Computed values

| formula | symmetry | system | theory | remark | result |
|---|---|---|---|---|---|
| 2H-silicon carbide | P63mc, hexagonal | uniaxial [1-100] strain of +1.6%, laterally clamped | EDIP (force field) | - | strain energy Es 3.555 meV/atom; uniaxial tensile stress (negative in compression) 6.814 GPa |
| NaLi3Be2Te2S2 | Cm, monoclinic | - | r2SCAN | doubtful: the cell and its end members may not have kept one structure | mixing energy relative to NaLi3Be2S4 and NaLi3Be2Te4 in the Cm structure 22.20 meV/atom |
| Li2CaCd2Te4 | C2/m, monoclinic | - | MACE-MPA-0 (machine-learned potential) | - | lowest zone-centre optic mode frequency (negative when imaginary) 35.07 cm⁻¹ |
| Mg2TaAlB8 | P6/mmm, hexagonal | - | PBEsol | without LO-TO splitting | highest Γ-point phonon frequency 921 cm⁻¹ |